At the revPBE+D3(BJ) level, MgGeO2 (space group No. 99) shows a hole mass (harmonic mean over directions) of 1.202 m_e.
According to GLLB-SC, Rb4Si2GeCS2 (space group No. 8) (remark: doubtful) has a hole mass (harmonic mean over directions) of 2.074 m_e.
At the r²SCAN level, HfSi3O8 (space group No. 42) (remark: doubtful) shows a hole mass (harmonic mean over directions) of 1.871 m_e.
At the GGA-PBEsol level, Ba2OS (space group No. 166) shows a hole mass (harmonic mean over directions) of 0.674 m_e.
At the GGA-PBE level, ZnTlY3P4 (space group No. 215) (-0.8% uniaxial strain parallel to [111]) shows a hole mass (harmonic mean over directions) of 0.815 m_e, an energy relative to the unstrained cell of 0.136 meV/atom and a uniaxial stress, positive in tension of -0.143 GPa.
At the GGA-PBEsol level, BaSrTi2O6 (space group P4/mmm) (+2.25% shear strain between [110] and [001]) (remark: doubtful) shows a hole mass (harmonic mean over directions) of 1.167 m_e.
According to GGA-PBE, SnHf4GeSi2O16 (space group No. 115) ((001)-plane biaxial strain: +1.5%) (remark: doubtful) has a hole mass (harmonic mean over directions) of 2.961 m_e.
At the GGA-PBEsol level, GeSi3 (space group Pmn21) (+1.5% biaxial strain in the (001) plane, other dimensions held) shows a hole mass (harmonic mean over directions) of 0.175 m_e, an energy relative to the unstrained cell of 5.639 meV/atom and a mean in-plane stress, positive in tension of 2.885 GPa.
According to revPBE+D3, trigonal Se (-2.25% uniaxial deformation along [11-20], cell otherwise fixed) has a hole mass (harmonic mean over directions) of 0.296 m_e, an energy relative to the unstrained cell of 1.269 meV/atom and a uniaxial stress, positive in tension of -0.701 GPa. As measured, unstrained Se (trigonal, P3121) has a hole mass of 1.4 m_e (density-of-states).
At the r²SCAN level, pyrochlore In2Ge2O7 ((001)-plane biaxial strain: +2.4%) (remark: doubtful) shows a hole mass (harmonic mean over directions) of 1.144 m_e and an energy relative to the unstrained cell of 15.82 meV/atom.
At the r²SCAN level, Pb5SnS4Se2 (space group C2/m) (+3% uniaxial strain along [010], other dimensions held) shows a hole mass (harmonic mean over directions) of 0.158 m_e.
According to PW91, TaCuS3 (space group No. 62) ((001)-plane biaxial strain: +1.2%) has a hole mass (harmonic mean over directions) of 1.005 m_e.
According to LDA, Hf3Si3N8 (space group Pm) (remark: doubtful) has a hole mass (harmonic mean over directions) of 1.986 m_e.
According to GGA-PBEsol, Al2Ga3InP2As4 (space group No. 1) (+1% uniaxial strain parallel to [100]) has a hole mass (harmonic mean over directions) of 0.161 m_e, an energy relative to the unstrained cell of 0.758 meV/atom and a uniaxial stress, positive in tension of 1.069 GPa.
According to GGA-PBE, SnSi4C5 (space group I-4m2) (+1.5% biaxial strain in the (100) plane, other dimensions held) (remark: doubtful) has a hole mass (harmonic mean over directions) of 0.530 m_e.
According to GLLB-SC, PdBr2 (space group No. 15) (shear strain of +2.4% between the [001] and [010] directions) has a hole mass (harmonic mean over directions) of 1.692 m_e.
According to GGA-PBE, HfPb3F10 (space group No. 47) (remark: doubtful) has a hole mass (harmonic mean over directions) of 1.918 m_e.
At the GGA-PBEsol level, K2NiF4-type Ca2SiO4 (space group No. 139) ((110)-plane biaxial strain: +2%) (remark: doubtful) shows a hole mass (harmonic mean over directions) of 1.072 m_e.
According to revPBE, Al4YBN6 (space group No. 156) (at 12 GPa) has a hole mass (harmonic mean over directions) of 1.020 m_e.
At the GGA-PBE level, Sc2GaAlO6 (space group R3) (remark: doubtful) shows a hole mass (harmonic mean over directions) of 1.289 m_e.
At the GGA-PBE level, TiSiC2 (space group No. 160) shows a hole mass (harmonic mean over directions) of 1.411 m_e.
At the GGA-PBEsol level, NbTaLi2O6 (space group No. 146) shows a hole mass (harmonic mean over directions) of 2.078 m_e.
At the LDA level, AlGaN2 (space group No. 160) ((0001)-plane biaxial strain: +3%) shows a hole mass (harmonic mean over directions) of 0.593 m_e, an energy relative to the unstrained cell of 27.33 meV/atom and a mean in-plane stress, positive in tension of 12.95 GPa.
At the GGA-PBE level, SiO2 (space group No. 15) ((010)-plane biaxial strain: +0.8%) (remark: doubtful) shows a hole mass (harmonic mean over directions) of 2.497 m_e.